Simulation summary

amorphous InGaZnO4, O atom (neighbours Ga at 1.77 Å (which has 3 O), Ga at 1.88 Å (5 O), Zn at 2.00 Å (4 O); 3.02 Å from the defect) at an O vacancy (charge +1; the missing O was bonded to 2 Ga and 1 Zn; nearest metals Ga at 1.8 Å, Ga at 1.8 Å, Zn at 2.4 Å, Ga at 3.9 Å and In at 3.9 Å)
functional: LAK on r2SCAN geometries
remark: a learned potential made the glass; this form is never the stable one in HSE06
site-projected s spin magnetisation (PAW sphere): 0.003 electrons
p contribution to the atom's net spin in its projector augmented-wave (PAW) sphere: 0.065 electrons